DFT results

Formula	Symmetry	Case	Theory	Remark	E_vac − E_VBM [eV]
Cs2SnCl2At2	I4/mmm, #139	(100)-oriented surface, t_film = 13.9 Å	HSEsol	-	5.13
strontium nickel fluoride (SrNi2F6)	P-31m, #162	(11-20)-oriented surface, t_film = 5.2 Å	HSE06	-	8.45
BiF3	Cmcm	(110) surface, 13.7 Å film	LDA	-	7.77
gallium aluminum arsenide (Ga2AlAs3)	P31m, #157	(10-10)-oriented surface, t_film = 6.0 Å	HSE06	-	5.81
CsRbCd2P2	P-3m1	(11-20) surface, 6.6 Å film	r2SCAN	-	3.74
Hf3S5Te	P31m	sheet, 4 layers	LDA	doubtful	5.94
La2GeI2	-	Br at the I position (Br_I) in a sheet, site fraction 1/14	r2SCAN	doubtful: the result may have an error that comes from the set-up or the analysis	5.08
Cd2ZnS2Te	P3m1	(11-20) surface, 4.1 Å film	r²SCAN+D3(BJ)	-	6.03
barium tin sulfide (Ba5SnS6)	C2/m, #12	(010)-oriented surface, t_film = 19.9 Å	LDA	-	3.35
ordered CdS0.4Se0.6	Imm2, #44	(100)-oriented surface, t_film = 4.2 Å	BEEF-vdW	-	6.08
Cs2InCrI6	Fm-3m	(110) surface, 16.6 Å film	r2SCAN	not the ground state	5.67
HfTiS2Se2	C2/m, #12	2D sheet, 2 ML	r2SCAN	-	5.81